First-principles data

low-density a-InGaZnO4 model with ρ = 5.53 g·cm⁻³, Zn atom (bonded to 4 O; to 5 O without the defect; 2.49 Å from the defect) at an O vacancy holding two H (charge 0; as two H on metals; the missing O was bonded to 2 In and 2 Zn; nearest metals In at 2.0 Å, Zn at 2.2 Å, In at 2.3 Å, Zn at 2.5 Å and Zn at 3.5 Å); r²SCAN (remark: not checked against measurements; a learned potential made the glass; with the core hole its sign may differ); Zn 1s binding energy shift in the initial-state approximation, relative to the Zn mean in the pristine film 0.06 eV; ΔEB(Zn 1s, initial state) with respect to the same site in the defect-free cell 0.32 eV